Crystal, Symmetry, Functional, Result
Y2Cd14Zn3, R-3m, "a learned potential, quasi-harmonic to first order, on a structure that the potential relaxed and DFT didn't", mean linear thermal expansion at 300 K by a learned potential 20.6 10⁻⁶/K; mean Grüneisen parameter at 300 K by a learned potential 2.24; thermal pressure coefficient at 300 K by a learned potential 4.41 MPa/K; thermal expansion along a at 300 K by a learned potential 22.6 10⁻⁶/K; thermal expansion along b at 300 K by a learned potential 22.6 10⁻⁶/K; thermal expansion along c at 300 K by a learned potential 16.7 10⁻⁶/K
trigonal BaHgSbH, P3m1, "PBEsol, quasi-harmonic to first order", mean linear thermal expansion at 300 K by PBEsol 17.3 10⁻⁶/K; mean linear thermal expansion from 300 to 1000 K by PBEsol 18.4 10⁻⁶/K; mean Grüneisen parameter at 300 K by PBEsol 1.43; thermal pressure coefficient at 300 K by PBEsol 1.98 MPa/K
PtUO4, C2/m, r2SCAN, formation energy -2.27 eV/atom
ZrSnF6, Fm-3m, HSE06, calculated band gap 5.57 eV